Calculated properties

(11-20)-oriented NiCu2Al surface (P3m1), 5.3 Å thick layer
functional: MACE-MPA-0 (machine-learned potential)
surface energy: 1.42 J/m2

GeSiO4 (P21), (001) surface, 7.0 Å film
functional: DFT (r2SCAN)
ionization energy: 8.36 eV

(100)-oriented CsCuO surface (Cmcm), 11.8 Å thick layer
functional: DFT-PBEsol
calculated smallest direct gap: 0.849 eV

Ta2W4C3N3 (Cm)
functional: WC
density of states within about 0.4 eV of the Fermi level: 0.179 states/eV per atom

GeSi2 (Pm), neutral Ge vacancy (site 2 of 4), 24-atom cell, Si-rich
functional: PET-MAD-S 1.6 (machine-learned potential)
formation energy: 3.88 eV

CoNi2S4 (I41/amd)
functional: r²SCAN+rVV10
density of states within about 0.4 eV of the Fermi level: 0.506 states/eV per atom

ordered In0.5Al0.25Ga0.25P0.5As0.5 (Fmm2)
functional: DFT-PBEsol
shear modulus (Hill average): 35.63 GPa
Young's modulus (Hill average): 91.16 GPa
energy of mixing from InGaPAs and InAlPAs in the Pmm2 structure: 1.074 meV/atom
Poisson's ratio (Hill average): 0.279
Vickers hardness (empirical estimate): 5.380 GPa
longitudinal speed of sound in a polycrystal: 4.998 km/s

SrPbHfTiO6 (I-4)
functional: DFT (r2SCAN)
formation energy: -3.09 eV/atom

WSiC2 (P3m1), indium on the tungsten site (site 2 of 2), x_In = 12.5%
functional: DFT-PBEsol
density of states within about 0.4 eV of the Fermi level: 0.357 states/eV per atom

NbS2Cl2 (C2/m), sheet, 1 layer
functional: optB88-vdW
electron affinity: 4.18 eV

LaGe2TaO8 (I-4m2)
functional: DFT-PBEsol
bulk modulus: 181 GPa

rhombohedral MoS2, nanosheet, 2-layer
functional: HSE06@PBE
remark: doubtful
electron affinity: 3.77 eV
observed: MoS2 (P63/mmc): electron affinity = 4 eV

PbSi5C6 (P3m1), neutral interstitial oxygen atom, 36-atom supercell, referenced to the pure elements
functional: PBE+D3
remark: doubtful: it includes the strain energy of another functional's geometry
formation energy: 0.15 eV

MnP-type WP (Pnma), (001) surface, 6.2 Å film
functional: DFT (r2SCAN)
density of states within about 0.2 eV of the Fermi level: 0.789 states/eV per atom

Hf2TiVO8 (Pm), fluorine on the oxygen site (site 3 of 8), on 1 of 16 sublattice sites
functional: DFT-PBEsol
substitution energy: 0.21 eV

Co4Ni3PtB4 (Amm2)
functional: DFT-PBE
remark: doubtful: it includes the strain energy of another functional's geometry
formation energy: -0.22 eV/atom